harmonic transition-state theory on rev-vdW-DF2 predicts that Ta(NH3)I5* → Ta(NH2)I5* + H* on the N-terminated ε-TaN(10-11) surface (remark: this method missed its lab check on barriers; further bonds break past the saddle) has a decadic logarithm of the forward rate coefficient in s⁻¹ at 200 °C of 11.5, a decadic logarithm of the forward rate coefficient in s⁻¹ at 300 °C of 11.7, a decadic logarithm of the forward rate coefficient in s⁻¹ at 400 °C of 11.9 and a log10 of the reverse rate constant in s⁻¹ at 300 °C, per site at unit coverages of 1.0.
ωB97M-V//r2SCAN+rVV10 predicts that SiMe3Cl adsorbed on Ge(100)-(2×1), with one H on each dimer atom (not dissociated, surface concentration 0.78E14 cm-2) (remark: not checked against measurements) has a binding energy to the surface (negative if bound) of -0.44 eV.
scalar-relativistic Hartree-Fock predicts that a neutral Ar atom interacting with a neutral Sc atom in vacuum (pair energy minus the sum of the isolated-atom energies, lowest state found) (remark: not checked against measurements) has a V(r = 0.2 Å) of 7396.0 eV, a V(r = 0.25 Å) of 4774.2 eV, a V(r = 0.3 Å) of 3172.5 eV, a V(r = 0.35 Å) of 2172.8 eV, a V(r = 0.4 Å) of 1546.7 eV and a V(r = 0.45 Å) of 1138.5 eV.
r²SCAN gives an O atom (neighbours Ga at 1.79 Å (which has 3 O), Zn at 2.06 Å (4 O), In at 2.15 Å (6 O); 2.83 Å from the defect) at an O vacancy (charge +1; the missing O was bonded to 1 In, 1 Ga and 2 Zn; nearest metals Ga at 1.7 Å, In at 2.4 Å, Zn at 2.4 Å, Zn at 2.9 Å and Zn at 3.4 Å) in a-InGaZnO4 (cooling rate 270 K/ps) (remark: not checked against measurements; a learned potential made the glass; the structure isn't a minimum in HSE06; this form is never the stable one in HSE06) a ¹⁷O isotropic hyperfine coupling constant of -47.0 MHz, a ¹⁷O hyperfine tensor eigenvalue closest to zero of -32.0 MHz, an intermediate-magnitude principal component of the oxygen-17 hyperfine interaction of -32.9 MHz and a principal ¹⁷O hyperfine coupling constant of largest magnitude of -76.1 MHz.
r2SCAN-D4//ωB97X-D3(BJ) gives the gas-phase dissociative electron attachment e⁻ + GeCpCl3 → GeCpCl2 + Cl⁻ (remark: not checked against measurements) a 0 K thermochemical threshold energy of 0.25 eV.
r2SCAN+rVV10 predicts that atomic Br adsorbed on hydroxylated α-Al2O3(0001), with 15.3 bridging OH per nm² (θ = 0.73 nm⁻²) has a shortest adsorbate–surface Br–O distance of 2.47 Å and a shortest hydrogen bond donated by surface O-H groups, H···Br distance of 2.62 Å.
ωB97M-V//ωB97X-D3(BJ) gives the gas-phase ion-pair formation e⁻ + SiMe3(OiPr) → SiMe2(OiPr)⁺ + CH3⁻ + e⁻ (remark: not checked against measurements) a 0 K thermochemical threshold energy of 9.69 eV.
r2SCAN on HSE06 geometries gives a Cr_Zn center in ZnO (charge +2, spin 1, about C3v symmetry, nucleus: Zn with 4 O at 1.94 to 2.11 Å, 3.27 Å from the atom with the most spin, mean of 9 alike) (remark: the isotropic part lacks core polarization) an isotropic hyperfine coupling constant of ⁶⁷Zn of 3.37 MHz and a Zn-67 anisotropic HFCC A_dip (A∥ = A_iso + 2A_dip) of 0.23 MHz.
r²SCAN gives Ar migration by the interstitial mechanism in C (Fd-3m) (path: the lowest for long-range travel, charge 0) (remark: this method missed its lab check) a ΔP_min, lowest principal value of the transition-state elastic dipole tensor less the orientational average of the ground-state one (P > 0 for expansion) of -33.3 eV, a middle principal value of the elastic dipole difference between the transition state and the orientational average of the ground state, positive for expansion of -13.5 eV and a maximum eigenvalue of the elastic dipole difference P_saddle − ⟨P_gs⟩, with ⟨ ⟩ the average over orientations (positive = expansive) of 57.0 eV.
r2SCAN+rVV10//rev-vdW-DF2 gives star-C4 adsorbed on Si-terminated TaSi2(10-12) (star-C4: three bare carbon atoms around a fourth) (remark: the same calculation in rev-vdW-DF2 missed its lab check) a formation energy relative to CH4(g) and H2(g) of 6.55 eV.
r2SCAN with half a core hole gives an O atom (neighbours Ga at 1.99 Å (which has 5 O), In at 2.11 Å (6 O), In at 2.15 Å (6 O), In at 2.24 Å (6 O)) in amorphous 3:1:1 indium-gallium-zinc oxide (pristine structure from quench run 4, 1 eV line broadening, absolute energy scale set by the measured peak of ZnO) (remark: such values missed their lab check; a learned potential made the glass) a photon energy at which the O K-edge absorption cross section first reaches 0.25 Mb of 532.34 eV, an O K-edge XAS centroid (528–548 eV) of 538.75 eV, an O K-edge XAS peak position (1st of 2 peaks) of 534.5 eV and an O K-edge absorption peak energy (2nd of 2 peaks) of 539.7 eV.
HSE gives the peroxide state of self-trapped holes (charge +2) in amorphous In-Zn oxide with cation ratio In:Zn = 1:2 (on atoms within a few Å of an O site at the top of the valence band, originally bonded to Zn at 1.89 Å, Zn at 2.00 Å, In at 2.17 Å, In at 2.51 Å) (remark: a learned potential made the glass; not checked against measurements, and a related check on crystals missed; a single hole may be bound too weakly; one site in one model; includes a lasting rearrangement of the glass) an effective electron–electron correlation energy U of -0.59 eV.